monoclinic ScHf$_{5}$N$_{6}$ [C2/m], neutral V$_{Hf}$ (site 1 of 3), 36-atom cell, chemical potentials of the pure elements / DFT-PBEsol (remark: doubtful) / energy of formation: 2.39 eV
Fe5Ir4 [I4/mmm], (100) surface, 7.8 Å film / optPBE-vdW (remark: doubtful: it includes the strain energy of another functional's geometry) / surface energy: 2.82 J/m2
cubic ScNi$_{2}$Sb (110) [Fm$\bar{3}$m], 4.4 Å thin film / DFT (r2SCAN) (remark: doubtful) / density of electronic states g(E) within roughly 0.2 eV on either side of the Fermi level: 0.710 states/eV per atom
TiNbSi4 [C2/m] / DFT-PBEsol / density of electronic states g(E) within roughly 0.4 eV on either side of the Fermi level: 0.416 states/eV per atom
tetragonal Ba$_{2}$Cu$_{4}$GeSb$_{3}$ [P$\bar{4}$m2] / DFT (r2SCAN) / density of electronic states g(E) within roughly 0.4 eV on either side of the Fermi level: 0.338 states/eV per atom
hexagonal Pd$_{6}$InBi$_{2}$ [P$\bar{6}$2m] / HSE12s / density of electronic states g(E) within roughly 0.2 eV on either side of the Fermi level: 0.154 states/eV per atom
trigonal ZrTi$_{3}$C$_{2}$S$_{2}$ (11$\bar{2}$0) [P3m1], 8.1 Å thin film / MS-B86bl / work function Φ: 3.26 eV
rhombohedral Cu$_{2}$TeBr$_{6}$ [R$\bar{3}$], two-dimensional crystal, thickness of 2 layers / r2SCAN+D3(BJ) (remark: doubtful) / directional harmonic mean hole mass ⟨1/m$_{h}$*⟩⁻¹: 1.115 mₑ
rhombohedral LaOH (11$\bar{2}$0) [R$\bar{3}$m], 6.0 Å thin film / DFT-PBEsol / calculated VBM–CBM gap: 2.38 eV
Cs2KRhF6 [Fm-3m], Ba substituting for K, 1 in 4 / r2SCAN+D3(BJ)-ATM / total magnetization of the cell: 1 μ_B / largest local spin magnetic moment μ$_{spin}$: 0.265 μ_B
orthorhombic Zr$_{2}$TiIr$_{2}$In$_{3}$ [Amm2], Ta$_{Zr}$, 1 in every 6 substituted / DFT-PBEsol / density of electronic states g(E) within roughly 0.4 eV on either side of the Fermi level: 0.513 states/eV per atom
tetragonal Sc$_{3}$CuAl$_{2}$ (101) [P4/mmm], 15.3 Å thin film / hybrid DFT (HSE06) / work function Φ: 3.70 eV